Crystal, System, Theory, Remark, Result
amorphous indium zinc oxide with an atomic In:Zn ratio of 1:1, "O atom (bonded to 3 In; to 3 In and 1 Zn without the defect; 2.93 Å from the defect) at interstitial H (charge +1; as a hydroxyl; nearest metals Zn at 2.4 Å, In at 2.5 Å, Zn at 2.6 Å, In at 2.6 Å and In at 2.7 Å)", r²SCAN, "not checked against measurements; a learned potential made the glass; without the cell's charged background, about 0.2 eV higher per unit of positive charge; with the core hole its sign may differ", "O 1s binding energy shift in the initial-state approximation, relative to the O mean in the pristine film -0.10 eV; change in the atom's initial-state O 1s binding energy on introducing the defect -0.42 eV"
a-HfO2 slab with 6.7 surface OH per nm², "reaction MoO2Cl2 → MoO2Cl* + Cl* at a full inhibitor layer of (dimethylamino)trimethylsilane (bound by SiMe3(NMe2) + H* → SiC3H9* + C2H7N; 2.5 per nm²), less one molecule per cell,, cell footprint 1.19 nm²", r2SCAN+rVV10, "not checked against measurements; from a constrained structure, not a true saddle; one patch of a glass that a learned potential made", "apparent activation energy relative to the separated reactants -1.73 eV; shift of the transition-state energy by the inhibitor, inhibited less uninhibited surface, each at its best site 0.01 eV"